First-principles data

PET-OMat-S (machine-learned potential) run on NaLiO8Cl2 (Amm2, No. 38), +2.4% equibiaxial strain in (100) finished: strain energy = 1.512 meV atom⁻¹, mean in-plane stress σ∥ (positive = tensile) = 0.622 GPa
PET-OMat-S (machine-learned potential) run on MgCdSnGeO6 (R3, No. 146), +3% biaxial strain parallel to (0001), zero out-of-plane strain finished: strain energy = 24.35 meV atom⁻¹, mean in-plane stress σ∥ (positive = tensile) = 10.61 GPa
rigid-ion Morse (force field) run on MgCo3O4 (P2/m, No. 10), uniaxially strained by -3.6% along [010], zero transverse strain (remark: doubtful) finished: strain energy = 12.40 meV atom⁻¹, stress along the uniaxial loading direction (positive for tension) = -12.08 GPa
PET-MAD-S 1.6+D3(BJ) (machine-learned potential) run on ordered AlSe0.5S0.5 (P3m1, No. 156), +1.6% equibiaxial strain in (0001) finished: strain energy = 5.147 meV atom⁻¹, mean in-plane stress σ∥ (positive = tensile) = 2.102 GPa